Q: What does a mean-field microkinetic model on rev-vdW-DF2 (worse than guessing on published processes) give for ABC-type thermal ALD of Pt on Pt(111) (A = Pt(CH$_2$CHCH$_2$)$_2$, B = HI, C = H$_2$) (doses: 10 Pa for 2 s then 100 Pa for 10 s then 100 Pa for 10 s, with 5 s purges) (remark: this model missed its lab check; the precursor already loosens a ligand as it lands; the model has no sink for the precursor's carbon, so any that stays limits growth; no sign that the precursor is stable; the precursor may go on decomposing, so the real window may end far lower; the film may be impure; by-products leave only because the model's crowding weakens their binding; near this end, growth that counts as self-limited may still rise with the dose)?
A: The atomic layer deposition window, upper temperature (scanned 50–400 °C) is 325 °C.

Q: What does r2SCAN give for Ti substituting for Si at the (011) twin boundary in MnP-type NiSi (1.51 solute atoms per nm²) (remark: not checked against measurements; the solute's site lies off the boundary plane)?
A: The segregation energy from the same sort of site in bulk NiSi (negative if bound) at the most stable site is 0.05 eV.

Task: estimate the rev-vdW-DF2 result for the reaction IrCl(CO)3* → Ir(CO)3* + Cl* on Al/Ir-terminated IrAl(110) precovered with 15.6 Ir per nm² (1.02 nm² cell) (remark: this method missed its lab check on clean surfaces' barriers; it may split as it lands).
Answer: activation energy (E$_a$) relative to the adsorbed reactant state 0.14 eV

Task: estimate the HSE06 result for Al substituting for Si near the SiO$_2$/Al$_{0.25}$Ga$_{0.75}$N interfaces on both polar faces (N-face (000$\bar{1}$) Al$_{0.25}$Ga$_{0.75}$N/a-SiO$_2$ interface 2, site 5.7 Å into the SiO$_2$, bonded to 4 O) (remark: one site in one model).
Answer: total spin magnetisation in charge state -1 0.00 μB, shortest bond length of the Al atom, to O, charge state -1 1.733 Å and atomic charge of Al in the intrinsic atomic orbital basis, charge state -1 1.39 e

Task: estimate the PBEsol on r2SCAN geometries result for In interstitial in a-Ga$_2$O$_3$ (q = +3 e, averaged over the simulation cells) (remark: not checked against measurements; a learned potential made the glass).
Answer: migration barrier over 10 Å from the lowest-energy site 2.77 eV

Task: estimate the r2SCAN+rVV10 result for a neutral Cd atom on Ga's site in clean GaP(110) surface (1.25 nm² surface cell) (remark: this method missed its lab check).
Answer: segregation energy from the sixth atomic layer to the top atomic layer, negative if favourable -0.59 eV, E$_{seg}$(6→2), negative = favourable -0.26 eV, subsurface segregation energy from layer 6 to layer 3, negative if favored -0.11 eV and E$_{seg}$(6→4), negative = favourable -0.02 eV

Q: What does PBE0-D3(BJ)/SMD//B3LYP-D4 give for aqueous-phase Al–N bond scission by HF + H$_3$O⁺ in the AlN model cluster AlF$_2$(H$_2$O)-NHAl(OH)$_2$(H$_2$O) (with 3 extra waters treated explicitly, 1 mol L⁻¹ preassembled etchant, metal first coordinates the incoming group) (remark: this method missed its lab check; includes the metal's uptake of water; the metal may hold too few waters; forms with a further bridge, which can be much lower, were left out)?
A: The Gibbs energy change ΔG for forming the prereaction complex from the separated reactants at 25 °C is -47.1 kJ mol⁻¹, the ΔG at 25 °C from the separated reactants to the first transition state (Al–F bond formation with hydrogen transfer) is -35.7 kJ mol⁻¹, the G(intermediate) − G(separated reactants) at 25 °C (bond intact, new non-aqua ligand on the metal) is -63.1 kJ mol⁻¹, the ΔG$_{TS2}$ relative to the free reactants (Al-N breaking, T = 25 °C) is -12.3 kJ mol⁻¹ and the ΔG of the product complex vs. separated reactants (25 °C) is -125.2 kJ mol⁻¹.

Task: estimate the r2SCAN result for ZrO$_2$ (No. 29) (polar orthorhombic cell, lattice parameters b < c < a, [100] uniaxial tension, remaining stresses fully relaxed).
Answer: elastic strain energy per atom under a tensile strain of 1% 1.0 meV per atom, elastic strain energy per atom under a tensile strain of 2.5% 6.0 meV per atom, elastic strain energy per atom under a tensile strain of 3.8% 12.8 meV per atom, elastic strain energy per atom under a tensile strain of 4.4% 16.9 meV per atom, elastic strain energy per atom under a tensile strain of 5% 21.1 meV per atom and elastic strain energy per atom under a tensile strain of 5.3% 23.3 meV per atom

Task: estimate the HSE06 (relaxed in HSE06) result for amorphous indium gallium oxide (1:2 In:Ga) with one O replaced by F (at an O site with original bond lengths of 1.94 and 1.97 Å (Ga–O) and 2.19 Å (In–O)) (remark: a learned potential made the glass; not checked against measurements; one site in one model).
Answer: reaction energy ΔE for V_O (charge +2) + ½F$_2$ → filled site (charge +1) with E$_F$ at the conduction band minimum (negative if favourable) -3.83 eV

Task: estimate the r2SCAN on HSE06 geometries result for a Ge$_{Al}$-S$_{N}$ pair in wurtzite AlN (charge +1, spin 1/2, about Cs symmetry, nucleus: N with 3 Al at 1.88 to 1.92 Å and 1 Ge at 1.90 Å, 1.9 Å from the atom with the most spin, mean of 2 alike) (remark: this charge is never the stable one).
Answer: ¹⁴N quadrupole coupling constant e²qQ/h 1.70 MHz and Voronoi spin population of the atom 0.128 electrons

Q: What does G0W0@ωB97X-D3(BJ)//ωB97X-D3(BJ) give for gaseous SnMe2I2 (name: diiododimethyltin)?
A: The ionisation energy of occupied level 1, counted from the highest, degenerate levels grouped is 9.5 eV.

Task: estimate the LC-ωPBE result for a Si dangling bond (backed by three C) near the interface of SiO2 on 4H-SiC(1-100) (0.2 Å into the 4H-SiC from interface 1, total charge 0, reaction: Si• + HF → Si-F + H) (remark: one path at one site in one model; not checked against measurements).
Answer: ΔE of reaction, isolated reactants to isolated products -0.56 eV

Q: What does PBEsol on rescaled r2SCAN geometries give for an isolated [100] wire in vacuum, 0.63 nm in diameter, of Pt$_2$Si (No. 139) (8-atom Pt$_5$Si$_3$ repeat unit, axial transport at 300 K) (remark: not checked against measurements; partly reconstructed from the ideal cut)?
A: The ballistic conductance at -0.2 eV relative to the Fermi level is 3.56 G₀, the ballistic conductance at -0.1 eV relative to the Fermi level is 3.15 G₀, the ballistic conductance at +0.1 eV relative to the Fermi level is 1.93 G₀ and the ballistic conductance at +0.2 eV relative to the Fermi level is 2.00 G₀.

Q: What does r2SCAN give for interstitial H near the interface of Hf$_{0.5}$Zr$_{0.5}$O$_2$/SiO$_2$ on Si(001) (0.6 Å into the amorphous SiO2 from interface 2, the first interface of SiO2 with Hf0.5Zr0.5O2, bonded to 1 O at charge +1, bonded to 1 Hf at charge -1, Fermi level at the VBM of Si, against H2 molecules) (remark: one site in one model; not checked against measurements)?
A: The defect formation energy in charge state +1 is 0.09 eV.

Task: estimate the DD-RSH-CAM result for a Sb$_{Ge}$ center in cristobalite-like GeSe$_2$ (No. 122) (remark: a charge may not be stable; this method missed its lab check on levels).
Answer: zero-phonon line for hole capture in charge state 0 1.43 eV, reorganisation energy λ for hole capture by a centre of charge 0 0.76 eV, mean energy of the phonons coupled to hole capture by a centre of charge 0 15 meV, Huang–Rhys factor S (lower bound, hole capture, q = 0) 49.6, classical barrier height E$_b$ for nonradiative h⁺ capture at q = 0 0.15 eV and photoluminescence peak energy for radiative recombination of a valence-band hole with the defect in charge state 0 0.67 eV

Q: What does r2SCAN+rVV10 with HSE06 band edges + a hydrogenic model with r2SCAN's band mass give for a B$_{Pb}$ center in B1 PbS (remark: spin-orbit coupling matters here, and is left out; this method missed its lab check)?
A: The (+1/0) thermodynamic transition level above the valence band edge is 0.80 eV and the (+1/0) thermodynamic transition level below the conduction band edge is 0.00 eV.

Task: estimate the r2SCAN result for interstitial O near the SiO$_2$/GaN interfaces on both polar faces (0.2 Å into the GaN from interface 1, the Ga face, (0001), of GaN against SiO2, bonded to 4 Ga at charge +2, bonded to 3 Ga at charge -2) (remark: one site in one model; not converged with the cell's size; its depth differs with its charge; the same calculation in HSE06 missed its lab check).
Answer: effective U for charge state -1 0.71 eV

Q: What does r2SCAN on HSE06 geometries give for a Mg$_{Hf}$ center in o-HfO$_2$ (No. 29) (charge -1, spin 1/2, about C1 symmetry, nucleus: O with 2 Hf at 1.99 to 2.07 Å and 1 Mg at 2.15 Å, 2.67 Å from the atom with the most spin) (remark: this charge is never the stable one; the electron may be partly the host's own)?
A: The eQV_zz/h at the ¹⁷O nucleus is -0.82 MHz and the Voronoi spin population of the atom is 0.059 electrons.

Q: What does harmonic transition-state theory on RPBE//rev-vdW-DF2 give for the reaction Al(CH3CH(CH2)CH3)2(dmap)* → Al(CH3CH(CH2)CH3)(dmap)* + CH3CH(CH2)CH3* on Al/Cu-terminated η2-CuAl(001) (axes b < c < a) (dmap: 1-dimethylamino-2-propoxide)?
A: The log10 of the forward rate coefficient in s⁻¹ at 200 °C is 10.4, the log10 of the forward rate coefficient in s⁻¹ at 300 °C is 10.8, the log10 of the forward rate coefficient in s⁻¹ at 400 °C is 11.1, the log10(k$_{rev}$/s⁻¹) at 300 °C, per site at unit coverages is 5.1 and the common logarithm of the reaction probability per molecule striking the surface from the gas at 300 °C is -8.4.

Q: What does HSE06 give for interstitial-type O defect near the boundary of a SiO$_2$ layer on Si$_3$N$_4$ (1.5 Å from interface 2 in a-Si$_3$N$_4$, bonded to 3 Si for q = +2 and to 2 Si for q = -2) (remark: one site in one model; a metastable level; the defect moves or rebonds away from this site; its depth differs with its charge; this method missed its lab check)?
A: The E(0/-1) − E$_V$, with E$_V$ of amorphous Si$_3$N$_4$ is 2.35 eV, the E$_c$ − E(0/-1), amorphous Si$_3$N$_4$ is 2.10 eV, the E(0/-1) − E$_V$, with E$_V$ of amorphous SiO$_2$ is 4.68 eV, the E$_c$ − E(0/-1), amorphous SiO$_2$ is 2.79 eV, the E(-1/-2) − E$_V$, with E$_V$ of amorphous Si$_3$N$_4$ is 1.65 eV and the E$_c$ − E(-1/-2), amorphous Si$_3$N$_4$ is 2.80 eV.

Q: What does HSE06 give for a Si vacancy with 2 added H atoms near the Si$_3$N$_4$/Si(001) interface (located in Si, interface 1 at a distance of 1.2 Å) (remark: one site in one model)?
A: The total spin magnetisation in charge state +2 is 0.00 μB.

Task: estimate the HSE06 result for a F$_{O}$-V$_{La}$ pair in hexagonal La$_2$O$_3$ (No. 164) (charge -3, spin 1/2, on the O site with 4 La at a mean 2.39 Å, about Cs symmetry, nucleus: La with 7 O at 2.32 to 2.72 Å, 6.75 Å from the atom with the most spin) (remark: hardly checked against measurements for such a metal; the orbital term is left out, and may be large; the isotropic part lacks core polarization).
Answer: lanthanum-139 principal hyperfine constant closest to zero 16.2 MHz, ¹³⁹La A-tensor principal component (intermediate in magnitude) 17.0 MHz and largest-magnitude principal value of the ¹³⁹La hyperfine tensor 17.3 MHz

Q: What does r2SCAN on HSE06 geometries give for a Si$_{Al}$-Si$_{Al}$ pair in theta-Al$_2$O$_3$ (charge +1, spin 1/2, on the Al site with 4 O at a mean 1.77 Å and the Al site with 4 O at a mean 1.77 Å, about Cs symmetry, nucleus: O with 1 Si at 1.67 Å and 2 Al at 1.92 Å, 1.67 Å from the atom with the most spin, mean of 2 alike) (remark: this charge is never the stable one; the sign means little, as η is near 1)?
A: The eQV_zz/h at the ¹⁷O nucleus is -3.78 MHz.

Task: estimate the G0W0@ωB97X-D3(BJ)//ωB97X-D3(BJ) result for gaseous RuCpH (name: (cyclopentadienyl)hydridoruthenium) (remark: not checked against measurements).
Answer: ionisation energy of occupied level 13, counted from the highest, degenerate levels grouped 27.3 eV

Q: What does r2SCAN with HSE06 band edges give for a Mn$_{In}$ center in ordered In$_{0.5}$Al$_{0.5}$P (No. 115) (remark: this method missed its lab check on levels)?
A: The zero-phonon line for electron capture in charge state 0 is 1.59 eV, the lattice relaxation energy for electron capture by the 0 charge state is 0.24 eV, the average phonon energy for electron capture in charge state 0 is 38 meV, the HR factor S, lower limit (e⁻ capture, charge state 0) is 6.3, the classical ΔE$_b$ for nonradiative electron capture at charge 0 is 1.87 eV and the emission FWHM at 300 K for electron capture in charge state 0 is 0.29 eV.

Task: estimate the r2SCAN result for a F$_{O}$ center in orthorhombic perovskite ZrPbO$_3$ (No. 55) (at the 4g position coordinated by 2 Zr and 1 Pb atoms, mean bond length 2.21 Å) (remark: this charge state isn't settled).
Answer: QTAIM charge of the F atom with the defect in the -3 charge state -0.86 e

Task: estimate the HISS result for a Be$_{Ga}$-V$_{Ga}$ pair in ZB GaAs (overall spin moment 0 μB when the defect charge is 0, 1 μB when it is -1, metastable arrangement when it is -1) (remark: the same atoms are lower as another defect; the spin is unsure; may be a broken-symmetry spin state; such barriers missed their lab check, and real ones can be far lower).
Answer: hole capture barrier from Marcus theory (initial charge state -1) 0.03 eV

Q: What does PBEsol on HSE06 geometries give for interstitial H (charge -1; 4.5 Å into the monoclinic HfO2 from the interface; nearest its centre are H at 0.0 Å, Hf at 2.0 Å and O at 2.1 Å) in a stack of monoclinic-phase (001) HfO$_2$ on top of a-SiO$_2$ (remark: atoms' shifts narrowly missed their lab check; one small model of the interface)?
A: The initial-state O 1s XPS shift produced by the defect at a single atomic site 2.5 Å from its center is -0.10 eV, the initial-state O 1s XPS shift produced by the defect at a single atomic site 2.7 Å from its center is -0.17 eV, the initial-state O 1s XPS shift produced by the defect at a single atomic site 3.0 Å from its center is -0.16 eV, the initial-state Hf 4f XPS shift produced by the defect at a single atomic site 3.0 Å from its center is -0.19 eV, the defect-induced Hf 4f core-level binding energy shift (initial-state approximation, mean of 2 atoms at 3.2 Å from the defect centre) is -0.17 eV and the initial-state O 1s XPS shift produced by the defect at a single atomic site 3.7 Å from its center is -0.27 eV.

Q: What does r2SCAN give for an O atom (bonded to 1 In, 1 Ga and 1 Zn; 3.22 Å from the defect) at an O vacancy with one H 2.1 Å away (charge -1; as H on metal; the missing O was bonded to 1 Ga and 3 Zn; the metals nearest to the vacant site are Ga at 1.7 Å, Zn at 1.8 Å, Zn at 2.0 Å, Zn at 2.6 Å and Zn at 2.7 Å) in melt-quenched amorphous InGaZnO$_4$ (quench rate 270 K/ps) (remark: such values missed their lab check; a learned potential made the glass; it may ionize in a larger cell; metals trap two of the electrons, and in HSE06 such forms are almost never as stable as charge +1; includes a lasting rearrangement of the glass)?
A: The NQCC C_Q for ¹⁷O is 4.20 MHz and the electric field gradient asymmetry parameter is 0.76.

Q: What does PBEsol on r2SCAN geometries give for Mn$_{i}$ migration in VN (No. 187) (remark: not checked against measurements; a lower path may be missing)?
A: The energy barrier for migration parallel to [001] is 1.77 eV, the upper bound on the migration barrier for three-dimensional diffusion is 2.26 eV and the highest saddle-point energy along the Mn diffusion path relative to bulk Mn is 9.56 eV.

Q: What does r2SCAN give for dissolved Rh in WC (P-6m2) (rich limits set by the pure elements or spontaneous vacancies, ignoring other compounds) (remark: not checked against measurements)?
A: The equilibrium interstitial diffusion activation energy Q in the W-rich limit, measured from its lowest-energy site is 9.75 eV and the equilibrium interstitial diffusion activation energy Q in the C-rich limit, measured from its lowest-energy site is 10.21 eV.

Q: What does r2SCAN give for Al_Si at the N_2O≡Si• dangling-bond site near the Si$_4$O$_5$N$_2$/Si(001) interface (4.1 angstroms inside the Si$_4$O$_5$N$_2$ (amorphous) from interface 1) (remark: one site in one model; shallow levels aren't counted)?
A: The Fermi-level-independent charge state within the band gap of Si is 0.00 e.